Calculations on PbSc2HfO6 (R3) with GGA-PBEsol yield a polycrystalline shear modulus in the Voigt-Reuss-Hill approximation of 62.66 GPa, a Hill-averaged Young's modulus of 165.2 GPa, an elastic constant C11 of 270.6 GPa, an elastic constant C12 of 138.6 GPa and an elastic constant C13 of 94.20 GPa.
Calculations on MgV2O2F8 (C2/m) with SevenNet-l3i5+D3(BJ) (machine-learned potential) yield a polycrystalline shear modulus in the Voigt-Reuss-Hill approximation of 10.98 GPa, a Hill-averaged Young's modulus of 28.54 GPa and a Hill-averaged Poisson ratio of 0.300.
Calculations on LaO₆Sc₃ (R-3) with GGA-PBEsol yield a polycrystalline shear modulus in the Voigt-Reuss-Hill approximation of 66.28 GPa, a Hill-averaged Young's modulus of 171.3 GPa, an elastic constant C11 of 286.8 GPa, an elastic constant C12 of 128.4 GPa and an elastic constant C13 of 66.67 GPa.
With GGA-PBEsol, we obtain for CrCuO₆Sc₂ (C2/m) (remark: doubtful) a polycrystalline shear modulus in the Voigt-Reuss-Hill approximation of 40.16 GPa, a Hill-averaged Young's modulus of 108.9 GPa, a frequency of the highest optical mode at Γ in the computed cell of 659.5 1/cm, a Hill-averaged Poisson ratio of 0.356, a polycrystalline longitudinal sound velocity of 6.184 km/s and a vt (polycrystal) of 2.920 km/s.